With r²SCAN+rVV10, we obtain for cubic antiperovskite Ba<sub>3</sub>SbN a formation energy of -1.07 eV/atom.
With r²SCAN shifted to the HSE06 gap, we obtain for Li2GeSeS2 (space group Cmc21) a refractive index along the a axis at 589 nm of 2.25, a refractive index at 589 nm for light polarized along b of 2.27 and a RI at 589 nm (along c) of 2.36.
With r²SCAN+rVV10, we obtain for orthorhombic InY<sub>2</sub>Cl<sub>7</sub> (space group Pnma) a mean atoms-in-molecules (AIM) basin volume for Y of 13.9 Å³, a mean atoms-in-molecules (AIM) basin volume for In of 30.8 Å³ and a mean atoms-in-molecules (AIM) basin volume for Cl of 30.0 Å³.
Calculations on hexagonal ytterbium manganite (YbMnO<sub>3</sub>) (space group P6<sub>3</sub>cm) with r²SCAN+U yield a saturation magnetization of 0.45 T.
Calculations on trigonal IrPtI<sub>6</sub>Br (space group P312) with r²SCAN+rVV10 yield a m<sub>e</sub>* in the ab plane of 2.1 m_e and an electron m* (∥ c) of 1.2 m_e.
Calculations on orthorhombic Pt<sub>10</sub>CaSr (space group Pmmm) with r2SCAN yield a density of states at the Fermi level of 0.54 per eV per atom.
Calculations on orthorhombic FeWB (space group Pnma) with r2SCAN yield a per-atom electron population of the occupied W(5d) states of 4.9, an occupied W 5d band center relative to the Fermi level of -3.82 eV, a per-atom electron population of the occupied Fe(3d) states of 6.7, an occupied Fe 3d band center relative to the Fermi level of -3.08 eV, a per-atom electron population of the occupied B(2p) states of 2.8 and an occupied B 2p band center relative to the Fermi level of -4.68 eV.
With r2SCAN, we obtain for trigonal Bi<sub>2</sub>AcRb<sub>3</sub>O<sub>6</sub> (space group P-3m1) an ab-plane hole mass of 2.1 m_e and a hole effective mass along the c axis of 2.5 m_e.
Calculations on tetragonal CuTl<sub>2</sub>SbS<sub>4</sub> (space group I-4) with r²SCAN+rVV10 yield a formation energy of -0.32 eV/atom.
With r2SCAN, we obtain for antiperovskite ZnMn<sub>3</sub>N (space group Pm-3m) an intraband plasma frequency of 1.95 eV, a v<sub>F</sub>,rms of 2.18 ×10⁵ m/s and a ρ·λ of 29.9 ×10⁻¹⁶ Ω m².
With r2SCAN, we obtain for orthorhombic Sn<sub>2</sub>CuLa<sub>3</sub> (space group Pnma) a mean Bader effective charge Q<sub>B</sub> of La of 1.29 e, a mean Bader effective charge Q<sub>B</sub> of Cu of -0.70 e and a mean Bader effective charge Q<sub>B</sub> of Sn of -1.58 e.
With r2SCAN, we obtain for cubic AmRa<sub>2</sub>LiO<sub>6</sub> (space group Fm-3m) a magnitude of m<sub>s</sub>(Am) with SOC of 0.24 Bohr magnetons.
Calculations on tetragonal Al<sub>3</sub>InCu<sub>2</sub> (space group P-4m2) with r2SCAN yield a mean Bader effective charge Q<sub>B</sub> of Cu of -2.12 e, a mean Bader effective charge Q<sub>B</sub> of In of 0.06 e and a mean Bader effective charge Q<sub>B</sub> of Al of 1.40 e.
Calculations on hexagonal GaIrFe (space group P-62m) with r2SCAN yield a L* of 79, a CIELAB a* of 1, a color parameter b* of 0.00 and a metric chroma C*<sub>ab</sub> of 1.
With r2SCAN, we obtain for tetragonal AlTc<sub>2</sub>Zr<sub>3</sub> (space group P4/mmm) a mean atoms-in-molecules (AIM) basin volume for Zr of 14.6 Å³, a mean atoms-in-molecules (AIM) basin volume for Tc of 22.6 Å³ and a mean atoms-in-molecules (AIM) basin volume for Al of 20.4 Å³.
With r2SCAN, we obtain for cubic InBa<sub>2</sub>TeO<sub>6</sub> (space group Fm-3m) a R(450 nm) of 6 %, a R(550 nm) of 6 %, a R(633 nm) of 7 % and a R(650 nm) of 8 %.
Calculations on tetragonal Ga<sub>2</sub>Au<sub>7</sub>CuSb<sub>2</sub> (space group I4/mmm) with r2SCAN yield a per-atom electron population of the occupied Ga(4p) states of 2.1, an occupied Ga 4p band center relative to the Fermi level of -3.43 eV, a per-atom electron population of the occupied Sb(5s) states of 1.9, an occupied Sb 5s band center relative to the Fermi level of -9.23 eV, a per-atom electron population of the occupied Sb(5p) states of 3.3 and an occupied Sb 5p band center relative to the Fermi level of -3.44 eV.
Calculations on hexagonal Ga<sub>2</sub>Cu<sub>4</sub>ZrSc (space group P-6m2) with r2SCAN yield a Sc 3d partial density of states at the Fermi level per eV per Sc atom of 0.61, a Zr 4d partial density of states at the Fermi level per eV per Zr atom of 0.71, a Cu 3d partial density of states at the Fermi level per eV per Cu atom of 0.10, a Ga 4s partial density of states at the Fermi level per eV per Ga atom of 0.014 and a Ga 4p partial density of states at the Fermi level per eV per Ga atom of 0.38.
With r²SCAN+U, we obtain for monoclinic Al<sub>5</sub>Fe<sub>3</sub>O<sub>12</sub> (space group C2/m) a largest on-site spin moment (sphere-integrated) of 3.77 Bohr magnetons.
With r2SCAN, we obtain for Cr16SiC4 (space group C2/m) a largest on-site spin moment (sphere-integrated) of 2.78 Bohr magnetons.
With r2SCAN, we obtain for tetragonal ZnAu<sub>2</sub>Cu (space group I-4m2) a R(450 nm) of 47 %, a R(550 nm) of 69 %, a R(633 nm) of 85 % and a R(650 nm) of 87 %.
Calculations on tetragonal AlNi<sub>4</sub>Sr<sub>2</sub>Ge<sub>3</sub> (space group P-4m2) with r2SCAN yield an absolute value of the nuclear quadrupole coupling constant of aluminum of 4.90 MHz and a frequency of the uppermost Al NQR line of 1.47 MHz.
With r²SCAN+rVV10, we obtain for K2Bi2SeS3 (space group P1) an effective mass of electrons at an angle of 9° to the crystallographic a axis of 0.13 m_e, an effective mass of electrons at an angle of 18° to [1−11] of 0.86 m_e and an effective mass of electrons at an angle of 21° to [111] of 3.4 m_e.
Calculations on tetragonal Ga<sub>12</sub>TiSc<sub>3</sub> (space group P4/mmm) with r2SCAN yield a real part of the dielectric function at 633 nm of -3.1 and an imaginary part of the dielectric function at 633 nm of 36.